First-principles data

When silicon-doped wurtzite ZnO (2.08% of the cation sites) with 2.08% compensating cation vacancies (fully relaxed, single Zn$_{46}$SiO$_{48}$ SQS) is calculated with r2SCAN+rVV10, the average volume per cation is 23.32 Å3, the lattice parameter ratio c/a is 1.608 and the average internal structural parameter u is 0.3799.